Simulation summary

formula, symmetry, case, method, remark, result
4H-silicon carbide, -, "Au-on-Si substitution, 4H polytype, charge 0, spin 3/2, on the hexagonal site of Si, about C3v symmetry, nucleus: C with 4 Si at 1.87 to 1.89 Å, 4.8 Å from the atom with the most spin, mean of 3 alike", DD-PBE0 on HSE06 geometries, -, carbon-13 contact hyperfine coupling 3.81 MHz; axial component b of the carbon-13 hyperfine tensor (A∥ = a + 2b) 1.02 MHz; site spin magnetisation (Voronoi-cell integration) 0.027 electrons
cubic diamond (carbon), -, "Mg-S pair (Mg_C–S_C), charge +1, spin 1/2, about C3v symmetry, nucleus: C with 4 C at 1.50 to 1.55 Å, 2.4 Å from the atom with the most spin, mean of 3 alike", PBEsol on HSE06 geometries, -, carbon-13 contact hyperfine coupling 4.31 MHz; axial component b of the carbon-13 hyperfine tensor (A∥ = a + 2b) 1.48 MHz; site spin magnetisation (Voronoi-cell integration) 0.010 electrons
α-quartz silica, "P3221, No. 154", "C-Na pair (C_Si–Na_i), charge 0, spin 1/2, about C1 symmetry, nucleus: C with 3 O at 1.32 to 1.38 Å, part of the defect and with the most spin", DD-PBE0 on HSE06 geometries, -, carbon-13 contact hyperfine coupling 491 MHz; axial component b of the carbon-13 hyperfine tensor (A∥ = a + 2b) 74.1 MHz; site spin magnetisation (Voronoi-cell integration) 0.694 electrons
disilicon dinitride oxide, "Cmc21, No. 36", "B-C pair (B_Si–C_N), charge -1, spin 1/2, about C1 symmetry, nucleus: C with 1 B at 1.63 Å and 2 Si at 1.81 Å, part of the defect and with the most spin", DD-PBE0 on HSE06 geometries, -, carbon-13 contact hyperfine coupling 67.0 MHz; axial component b of the carbon-13 hyperfine tensor (A∥ = a + 2b) 67.4 MHz; site spin magnetisation (Voronoi-cell integration) 0.801 electrons
h-boron nitride, -, "C-vacancy pair (C_B–Va_B), at the measured lattice, charge 0, spin 1, about Cs symmetry, nucleus: C with 3 N at 1.30 to 1.40 Å, part of the defect, 3.97 Å from the atom with the most spin", r²SCAN on HSE06 geometries, not fully relaxed; in a test radical the isotropic part was over 25% off the all-electron value, carbon-13 contact hyperfine coupling -2.31 MHz; axial component b of the carbon-13 hyperfine tensor (A∥ = a + 2b) 1.46 MHz